Q: What does HSE06 on r2SCAN geometries give for MgZnO2(Pmc21):Sn_Mg 12.5%, 2.6×10²¹ cm⁻³ (ordered alloy phase, periodic dopants in the neutral charge state, undoped r2SCAN lattice vectors, spin-orbit effects omitted) (remark: not checked against measurements; the host is distorted throughout the cell)?
A: The ⟨E⟩ of the Sn p level in the conduction band w.r.t. the valence band top is 6.22 eV, the bottom of the Sn p level in the conduction band (above the valence band edge) is 6.03 eV, the top of the Sn-p-derived conduction-band states above the valence band maximum is 6.44 eV, the Sn p level filling (conduction band) is 0.0 % and the share on Sn of the Sn p level in the conduction band is 32 %.